Computed values

* Nb3Ge2 (P63/mcm): r2SCAN bulk modulus 187 GPa
* YbRhSn (P6̄2m, #189): r²SCAN+rVV10 bulk modulus 107 GPa
* antiperovskite Ni₃CdN: LDA bulk modulus 234 GPa
* Ca₂CuGe₂ (C2/m, #12): r2SCAN bulk modulus 61 GPa
* Zn₂AlO₂N (Pca2₁, #29): r²SCAN+rVV10 bulk modulus 170 GPa
* Mg₂CdSe₃ (Cc, #9): r2SCAN bulk modulus 50 GPa
* ordered Hg₀.₅Zn₀.₅SnSb₂ (I4̄, #82): r²SCAN+rVV10 bulk modulus 48 GPa
* Ca₂LaIr (Pnma, #62): r²SCAN+rVV10 bulk modulus 35 GPa